Within transition-state theory on r²SCAN+rVV10, tricarbonyl(trimethylenemethane)ruthenium adsorbed on a full inhibitor layer of (dimethylamino)trimethylsilane (bound by SiMe3(NMe2) → SiC5H14N* + ½ H2; 1.9 per nm²) on Ru (0001), bare (surface cell area 1.57 nm², p = 10 Pa) (remark: not checked against measurements; it binds more strongly between the inhibitors; with estimated vibrations) is found to have a base-10 logarithm of the equilibrium fractional coverage of the intact adsorbate at 250 °C, without reactions of -13.2. HfCl4 adsorbed on a full inhibitor layer of HCOOH (bound by HCOOH + OH* → CHO2* + H2O; 4.1 per nm²) on amorphous SiO2 surface with an OH density of 4.1 nm⁻² (surface cell area 1.45 nm², p = 10 Pa) was studied in transition-state theory on HSE06-D3(BJ)//r²SCAN+rVV10 (remark: not checked against measurements; one patch of a glass that a learned potential made; the slab has a lower form; with estimated vibrations), where its base-10 logarithm of the equilibrium fractional coverage of the intact adsorbate at 250 °C, without reactions equals -1.4. Within transition-state theory on r²SCAN+rVV10, (2,4-dimethylpentadienyl)(ethylcyclopentadienyl)ruthenium adsorbed on a full inhibitor layer of acetylacetone (enol) (bound by Hacac + NH2* → C5H7O2* + NH3; 3.4 per nm²) on a-Si3N4 with an areal density of 4.3 per nm² for NH2 and 4.3 per nm² for NH (surface cell area 1.16 nm², p = 10 Pa) (remark: not checked against measurements; one patch of a glass that a learned potential made; the slab has a lower form; with estimated vibrations) is found to have a base-10 logarithm of the equilibrium fractional coverage of the intact adsorbate at 250 °C, without reactions of -8.7. Bis(tert-butylimido)bis(dimethylamido)molybdenum adsorbed on a full inhibitor layer of butanal (bound by butanal → C4H7O* + ½ H2; 4.0 per nm²) on bare W(110) (1.48 nm² cell, gas at 10 Pa) was studied in transition-state theory on optB88-vdW//r²SCAN+rVV10 (remark: not checked against measurements; with estimated vibrations), where its base-10 logarithm of the equilibrium fractional coverage of the intact adsorbate at 250 °C, without reactions equals -7.2. Tetrakis(dimethylamido)hafnium adsorbed on a full inhibitor layer of ethanol (bound by EtOH + OH* → C2H5O* + H2O; 5.4 per nm²) on amorphous Al2O3 surface with an OH density of 7.2 nm⁻² (surface cell area 1.11 nm², p = 10 Pa) was studied in transition-state theory on r²SCAN+rVV10 (remark: not checked against measurements; one patch of a glass that a learned potential made; the slab has a lower form; with estimated vibrations), where its base-10 logarithm of the equilibrium fractional coverage of the intact adsorbate at 250 °C, without reactions equals -8.2. Tricarbonyl(trimethylenemethane)ruthenium adsorbed on a full inhibitor layer of 1,2,4-triazole (bound by triazole → C2H2N3* + ½ H2; 5.6 per nm²), less one molecule per cell, on bare TiN(100) surface (surface cell area 1.78 nm², p = 10 Pa) was studied in transition-state theory on r²SCAN+rVV10 (remark: not checked against measurements; with estimated vibrations), where its base-10 logarithm of the equilibrium fractional coverage of the intact adsorbate at 250 °C, without reactions equals -5.1. Within transition-state theory on ωB97M-V//r²SCAN+rVV10, pyridine adsorbed on amorphous TiO2 surface with an OH density of 4.1 nm⁻² (surface cell area 1.46 nm², p = 10 Pa) (remark: not checked against measurements; one patch of a glass that a learned potential made) is found to have a base-10 logarithm of the equilibrium fractional coverage of the intact adsorbate at 250 °C, without reactions of -0.6. (cyclopentadienyl)tris(dimethylamido)hafnium adsorbed on a full inhibitor layer of butylamine (bound by BuNH2 + OH* → C4H10N* + H2O; 4.2 per nm²), less one molecule per cell, on amorphous HfO2 surface with an OH density of 6.7 nm⁻² (surface cell area 1.19 nm², p = 10 Pa) was studied in transition-state theory on r²SCAN+rVV10 (remark: not checked against measurements; one patch of a glass that a learned potential made; with estimated vibrations), where its base-10 logarithm of the equilibrium fractional coverage of the intact adsorbate at 250 °C, without reactions equals -8.3. Within transition-state theory on optB88-vdW//r²SCAN+rVV10, bis(cyclopentadienyl)cobalt adsorbed on a full inhibitor layer of acetylacetone (enol) (bound by Hacac → C5H7O2* + ½ H2; 2.7 per nm²) on Cu (111), bare (surface cell area 1.48 nm², p = 10 Pa) (remark: not checked against measurements; the inhibitors move aside, over an unknown barrier; with estimated vibrations) is found to have a base-10 logarithm of the equilibrium fractional coverage of the intact adsorbate at 250 °C, without reactions of -4.6. Within transition-state theory on rev-vdW-DF2//r²SCAN+rVV10, bis(tert-butylimido)bis(dimethylamido)molybdenum adsorbed on a full inhibitor layer of butanethiol (bound by BuSH → C4H9S* + ½ H2; 5.9 per nm²) on Mo (110), bare (surface cell area 1.54 nm², p = 10 Pa) (remark: not checked against measurements; with estimated vibrations) is found to have a base-10 logarithm of the equilibrium fractional coverage of the intact adsorbate at 250 °C, without reactions of -11.3.